{"compound": "Nd2Zn2In3", "space_group": "Cmcm, no. 63", "method": "isotropic Eliashberg theory in r2SCAN", "isotropic Eliashberg Tc (r2SCAN) [K]": 0.0}